copper aluminum diselenide [#84] by HSE06 → calculated minimum direct energy gap 4.096 eV [experimental value: CuAlSe2 (I-42d): band gap = 2.67 eV (direct)]
Rb₂Ba₂BiSb [#115] by HSE06 → calculated minimum direct energy gap 1.316 eV
SnGeSi [C2/m], -2.4% biaxial strain in the (100) plane by rSCAN (remark: doubtful: the gap is so narrow that the bands may be crossed or inverted) → calculated minimum direct energy gap 0.505 eV
cubic indium nitride, (110) plane strained biaxially by -4.5% by HSE06 → calculated minimum direct energy gap 0.510 eV, E_strained − E_unstrained 54.16 meV/atom, mean biaxial stress (tension positive) -12.15 GPa [experimental value: unstrained InN (zincblende, F-43m): band gap = 0.61 eV (direct)]
SrCa₂SSe₂ [#71], (001)-plane biaxial strain: -3.6%, cell clamped out of plane by GW (G₀W₀@r2SCAN) → calculated minimum direct energy gap 4.113 eV
LiZnSbO4 [I-4] by r2SCANh → calculated minimum direct energy gap 3.430 eV
Ge₃Ga₃Sb₃SeS₂ [#157], ε = +2% along [112̄0], all other strain components zero by OFR2 → calculated minimum direct energy gap 0.596 eV
GeSiC2 [R3m], +1% uniaxial strain along [0001], other dimensions held by B3LYP → calculated minimum direct energy gap 3.599 eV
B₃Al₂P₂Sb₃ [#160] by r2SCAN+SOC → calculated minimum direct energy gap 1.475 eV
ZrO2 [P42/nmc], at 10 GPa by GLLB-SC → calculated minimum direct energy gap 7.331 eV [experimental value: ZrO2 (tetragonal, P42/nmc): smallest direct gap = 5.87 eV (film, nanostructure, 5 nm layers in Al2O3 nanolaminate, Al2O3 absorption subtracted, optical transmission and reflection)]
Ba₃Sb₂O₈ [#166] by r2SCAN+rVV10 → calculated minimum direct energy gap 3.606 eV
inverse perovskite Ca₃SnO, (111)-plane biaxial strain: +1.5%, cell clamped out of plane by HSE06 → calculated minimum direct energy gap 0.431 eV, E_strained − E_unstrained 4.719 meV/atom, mean biaxial stress (tension positive) 2.164 GPa